Compound	Symmetry	System	Theory	Calculated widest gap near the Fermi level [eV]	Calculated gap between filled and empty levels [eV]
Ge2SSe3	Cm	Te substituting for Se (site 3 of 3), 8.33% Te	DD-RSH-CAM+SOC	2.382	2.382
Pd<sub>2</sub>GeO<sub>6</sub>	-	V<sub>O</sub>[0] center (next to 2 Ge and 1 Pd) in a sheet, 27 atoms per supercell	HSE06 hybrid DFT	1.902	1.902
BeZnSi<sub>2</sub>P<sub>4</sub>	I-4, tetragonal	Bi<sub>Zn</sub> center, substitution level 1/5	mTASK	1.087	0.000
brownmillerite-type Ca<sub>2</sub>Al<sub>2</sub>O<sub>5</sub>	-	-	HSEsol	5.344	5.344